HSE06 gives orthorhombic HfZrNi₂GaSb (Fdd2, #43) a mixing energy relative to Zr₂Ni₂GaSb and Hf₂Ni₂GaSb in the I4̄2d structure of 0.408 meV per atom. HSE06 gives HfZr3Ni4Ga2Sb2 (C2) a mixing energy relative to Zr₂Ni₂GaSb and Hf₂Ni₂GaSb in the I4̄2d structure of 0.337 meV per atom.